DFT results

With HSE06, we obtain for orthorhombic PdSiSe [Pca2₁] a calculated minimum direct band gap of 0.878 eV.